DFT results

With r²SCAN+rVV10, we obtain for the reaction Si-H* + SiH3(NiPr2) → Si-NiPr2* + SiH4 (ligand's swap with surface hydrogen) on Si(100)-(2×1), with one H on each dimer atom (1.18 nm² cell) (remark: its k-points omit Γ, so the gap may be too wide) a slab HOMO energy vs. vacuum before reaction of -5.25 eV, a slab ε_LUMO referenced to the vacuum level (before reaction) of -3.56 eV and a vacuum-aligned highest occupied eigenvalue of the slab in the final state without any gas-phase product of -4.68 eV.
With r²SCAN+rVV10, we obtain for the etch step (*Ge)GeH3 + HCl(g) → *GeH + GeH3Cl(g) (HCl breaking the last Ge-Ge back bond) on Ge(111), with one H on each top Ge atom (1.25 nm² cell) (remark: its k-points omit Γ, so the gap may be too wide) a slab HOMO energy vs. vacuum before the reaction step of -4.68 eV, a position of the slab's lowest empty level prior to reaction, with the vacuum level set to zero of -3.19 eV and a vacuum-aligned highest occupied level of the product slab, free of gaseous products of -4.69 eV.
Calculations on the reaction N-H* + Ta(OEt)5 → N-Ta(OEt)4* + EtOH (first ligand exchange) on β-phase Si3N4(0001) at coverages of 6.0 NH2 nm⁻² and 6.0 NH nm⁻² (1.50 nm² supercell) with r²SCAN+rVV10 yield a vacuum-aligned highest occupied eigenvalue of the slab in the final state without any gas-phase product of -4.36 eV, an energy of the slab's lowest unoccupied state relative to the vacuum level after reaction and removal of any gas-phase product of -0.80 eV and an outward dipole moment change Δμ per cell after the reaction step, relative to the surface before it, excluding any gas-phase product of -0.10 e Å.
Calculations on the etch step (*Si)2(*SiCl)GeCl + H(g) → (*Si)(*SiCl)GeHCl + *Si• (H• breaking the Ge-Si back bond, from the Ge side) on Si0.5Ge0.5(100)-(2×1), with one Cl on each dimer atom (at a site with one Ge that starts bonded to Cl at 2.16, Si at 2.40, Si at 2.41 and Si at 2.46 Å, whose 2.41 Å bond breaks, 1.22 nm² cell) with r²SCAN+rVV10 (remark: its k-points omit Γ, so the gap may be too wide; one random arrangement of the alloy) yield a slab HOMO energy vs. vacuum before the reaction step of -6.30 eV and a position of the slab's lowest empty level prior to reaction, with the vacuum level set to zero of -4.82 eV.
Calculations on the reaction O-Zr(NMe2)(OH)2* + H2O → O-Zr(OH)3* + HNMe2 (co-reactant's ligand exchange; following O-H* + Zr(NMe2)4 → O-Zr(NMe2)3* + HNMe2 and then O-Zr(NMe2)3* + H2O → O-Zr(NMe2)2(OH)* + HNMe2 and then O-Zr(NMe2)2(OH)* + H2O → O-Zr(NMe2)(OH)2* + HNMe2; the grafted Zr is bonded to one O and one OH of the surface) on hydroxylated α-cristobalite SiO2(101) (single silanols, 4.9 OH/nm²) (1.63 nm² supercell) with r²SCAN+rVV10 yield a vacuum-aligned highest occupied eigenvalue of the slab in the final state without any gas-phase product of -7.68 eV, an energy of the slab's lowest unoccupied state relative to the vacuum level after reaction and removal of any gas-phase product of -1.28 eV and an outward dipole moment change Δμ per cell after the reaction step, relative to the surface before it, excluding any gas-phase product of -0.08 e Å.
Calculations on the reaction PH2* → PH* + H* (decomposition of an adsorbed fragment; the group's H moves to a surface Al atom that is two bonds from its site, and its P atom bonds to a surface As atom that is three or more bonds from its site) at two bonded surface atoms (Al-PH2 and As-H) on otherwise clean AlAs(110) surface (1.36 nm² supercell) with r²SCAN+rVV10 (remark: its k-points omit Γ, so the gap may be too wide) yield a slab HOMO energy vs. vacuum before reaction of -5.87 eV and a slab ε_LUMO referenced to the vacuum level (before reaction) of -3.97 eV.
With r²SCAN+rVV10, we obtain for the reaction OH* + aniline → NHPh* + H2O (surface group's replacement) on amorphous InGaZnO4 with 6.9 OH per nm² (1.16 nm² cell) (remark: one patch of a glass that a learned potential made; other bonds change too) a vacuum-aligned highest occupied eigenvalue of the slab in the final state without any gas-phase product of -4.95 eV, an energy of the slab's lowest unoccupied state relative to the vacuum level after reaction and removal of any gas-phase product of -3.79 eV and an outward dipole moment change Δμ per cell after the reaction step, relative to the surface before it, excluding any gas-phase product of 0.14 e Å.
Calculations on the etch step *Ga + *NH2 + HCl(g) → *Ga-Cl + NH3(g) (HCl turning NH2 into NH3; once the site has reacted with 1 HCl) on GaN(10-10) with coadsorbed NH2 (one on each surface Ga) and H (one on each surface N) (0.99 nm² surface cell) with r²SCAN+rVV10 (remark: includes the relief of any strain from the step before; other bonds change too) yield a vacuum-aligned highest occupied level of the product slab, free of gaseous products of -6.34 eV, a lowest unoccupied energy level of the slab relative to vacuum after the reaction step and removal of any gaseous product of -4.28 eV and an outward surface dipole change per cell from before to after the step, with any gas-phase product removed of -0.68 e Å.